Calculated properties

Ti6Sc2N (Fm-3m), -1.5% uniaxial strain parallel to [001] by DFT-r2SCAN → electronic DOS in a window of about ±0.2 eV centered on the Fermi energy 1.196 states/eV per atom, E(ε) − E(0) 0.526 meV atom⁻¹, σ_uniaxial (tensile > 0) -0.653 GPa
Nb4Cr (I4/m), using the TaNb4 cell parameters by DFT (LDA) → electronic DOS in a window of about ±0.2 eV centered on the Fermi energy 1.404 states/eV per atom